Computed values

## H at an interstitial site in amorphous In-W oxide (In:W = 5:1 at. ratio), 165-atom cell, configuration 1
HSE06 (relaxed in HSE06) results
remark: a learned potential made the glass; the activation energy is too high, to judge by measurements on In-Ga-Zn oxides
long-range migration barrier from the lowest-energy site, charge state +1: 1.40 eV